Simulation summary

PET-MAD-S 1.6 (machine-learned potential) gives ordered Ag2Sn0.5Ge0.5SeTe2 in Cm a Voigt–Reuss–Hill shear modulus of 10.02 GPa, a VRH-averaged elastic modulus E of 27.86 GPa, a Hill-averaged Poisson ratio of 0.390, a vL (polycrystal) of 3.086 km/s, a S-wave velocity of the polycrystalline material of 1.308 km/s and a Debye temperature ΘD from the average sound velocity of 140.9 K.
DFT-r2SCAN predicts that Nb7Co6 mu phase (at a pressure of 16 GPa) has a computed energy gap of 0.00 eV.
PET-OMAD-S (machine-learned potential) gives Al4NAs3 in Pmm2 a volume per atom of 19.0 Å3/atom.
MACE-MPA-0 (machine-learned potential) predicts that Ca4Ni4Pb in C2/m has a compression modulus of 45 GPa.
SevenNet-l3i5 (machine-learned potential) gives W2CoAl3 in R-3m a Voigt–Reuss–Hill shear modulus of 92.88 GPa, a VRH-averaged elastic modulus E of 247.6 GPa, a C11 of 347.0 GPa, a C12 of 187.0 GPa, a C13 of 174.5 GPa and a C33 of 472.6 GPa.
PET-OMat-S (machine-learned potential) predicts that ordered K0.2Na0.8I in Immm has a ΔHf of -1.41 eV atom⁻¹.
PET-OMat-S (machine-learned potential) gives In2S3 in R-3c (+0.75% [0001] uniaxial strain) an energy difference ΔE with respect to the unstrained lattice of 0.300 meV atom⁻¹ and a tension-positive uniaxial stress of 0.570 GPa.
WC gives RbMnBi in P4/nmm (remark: not the ground state) a net spin moment of 1.48 μB/atom.
rev-vdW-DF2 gives Al3Se2S in P3m1 a Voigt–Reuss–Hill shear modulus of 19.10 GPa, a VRH-averaged elastic modulus E of 47.69 GPa, a C11 of 97.66 GPa, a C12 of 25.91 GPa and a C13 of 10.29 GPa.
DFT-r2SCAN predicts that zinc-blende ZnPo (remark: doubtful: the gap is so narrow that the bands may be crossed or inverted) has a computed direct band gap of 0.138 eV.
PBEsol+DMFT predicts that ErZrCo2 in Fm-3m ((110) biaxial strain, ε = -3%) has a largest screened d-shell local moment in the paramagnetic phase of 0.332 μB, a maximum equal-time d-shell moment of 1.450 μB and a ratio of the quasiparticle effective mass to the band mass of 1.544.
DFT-HSE06 gives Au2HgGeS3Se in Cm (remark: doubtful: it relaxed to a cell whose proportions differ from the given one's by over 8%) a volume per atom of 25.5 Å3/atom.
DFT-HSE06 predicts that TiSn2PtS8 in Cm (at the lattice parameters of TiSn2PtSe8) has a computed energy gap of 0.54 eV.
PET-OMat-S (machine-learned potential) gives ordered In0.5Al0.25Ga0.25P0.5As0.5 in Ima2 a ΔHf of -0.32 eV atom⁻¹.
DFT-r2SCAN predicts that Pt8Cu in I4/mmm (on the lattice of Rh8Cu) has a C33 of 525.8 GPa, a C44 of 160.4 GPa, a Hill-averaged Poisson ratio of 0.367, a vL (polycrystal) of 5.148 km/s, a S-wave velocity of the polycrystalline material of 2.357 km/s and a Debye temperature ΘD from the average sound velocity of 331.6 K.
DFT-PBEsol predicts that ordered CaMgSi0.75Ge0.25 in I4mm ((001) biaxial strain, ε = +1.5%) has an energy difference ΔE with respect to the unstrained lattice of 2.919 meV atom⁻¹ and a mean biaxial stress (tension positive) of 1.381 GPa.
r²SCAN+D3(BJ) gives C7H3F2N in P21/m a computed direct band gap of 3.673 eV.
AM05+U gives LiMgBN2 in I-4m2 an electron effective mass of 0.49 mₑ.
optB86b-vdW gives C18H10Cl2P2O4 in P21/c a computed energy gap of 0.00 eV.
DFT-HSE06 predicts that PbSnSe2 in Amm2 (-1% uniaxial strain along [010]) has a computed energy gap of 0.71 eV.
rVV10 gives C18H10Te2 in P21/c a volume per atom of 11.5 Å3/atom.
DFT-PBEsol gives GeSi8C in R3m a DOS near EF (about ±0.2 eV) of 0.089 states/eV per atom, a Voigt–Reuss–Hill shear modulus of 56.79 GPa, a VRH-averaged elastic modulus E of 142.4 GPa, a C11 of 163.0 GPa, a C12 of 60.61 GPa and a C13 of 50.10 GPa.
DFT-PBEsol predicts that ordered Si0.5Ge0.125Sn0.375 in P3m1 ((0001) biaxial strain, ε = -0.8%) has a volume per atom of 25.1 Å3/atom.
PET-OMat-S (machine-learned potential) predicts that CdSnSTe in P1 has a volume per atom of 27.9 Å3/atom.